DFT results

formula; system; theory; result
gas-phase oxidative addition RhCp(CO) + SiHCl3 → RhH(SiCl3)Cp(CO); -; ωB97X-D3(BJ); "Hirshfeld charge of Rh in the first reactant 0.22 e; R_Si–H (reacting bond in reactant 2) 1.47 Å; Mayer bond index for the Si-H bond that reacts in the second reactant 0.94; Hirshfeld charge at the Si center of the second reactant 0.35 e"
oxidative addition of CH₃CH₂I to Rh(hfac)(CO)₂ in the gas phase, giving Rh(C₂H₅)(hfac)I(CO)₂; hfac: hexafluoroacetylacetonate; ωB97X-D3(BJ); "Hirshfeld charge of Rh in the first reactant 0.25 e; R_C–I (reacting bond in reactant 2) 2.13 Å; Mayer bond index for the C-I bond that reacts in the second reactant 1.03; Hirshfeld charge of the reacting C atom in the second reactant -0.08 e"